Simulation summary

formula	symmetry	case	functional	remark	surface energy per unit area [J/m2]
manganese disilicide	I4/mmm, No. 139	(211) slab	DFT-r2SCAN	-	1.71
NdAgCl₄	P4/nbm, No. 125	(111) slab	r²SCAN+rVV10	-	0.38
pyrochlore Sn₂Ta₂O₇	-	(111) slab	r²SCAN+rVV10	perhaps lowered by a distortion	0.96
AgBiS2	Pnma	(001) surface	r²SCAN+rVV10	-	0.38
ZrFe2Si2	I4/mmm	(103) surface	DFT-r2SCAN	-	1.78
TlYO₂	R3̄m, No. 166	(0001) slab	r²SCAN+rVV10	may be polar	1.09
SrPtSn	P6̄2m, No. 189	(112̄1) slab	DFT-PBEsol	-	0.80
Ta₄MnAl₇	R3̄m, No. 166	(112̄0) slab	DFT-r2SCAN	-	1.97
zirconium thallium carbide MAX phase	-	(101̄0) slab	DFT-r2SCAN	-	1.70
NiSn	C2/m	(110) surface, no spin	DFT-r2SCAN	-	1.13
NaLiS	Pnma, No. 62	(011) slab	DFT-r2SCAN	-	0.56
Ba₃Sc₂W₂O₁₂	Pn3̄m, No. 224	(110) slab	DFT-r2SCAN	-	1.33
ScNb₄Ge₃	I4/mcm, No. 140	(101) slab	DFT-r2SCAN	-	1.64
Fe₂Pd₅	C2/c, No. 15	(113̄) slab	DFT-r2SCAN	-	1.67
Cs₃GdF₆	Ia3̄, No. 206	(201) slab	r²SCAN+rVV10	-	0.37
Hf₃Pt₃CuInSn₂	Imm2, No. 44	(010) slab	DFT-r2SCAN	-	1.73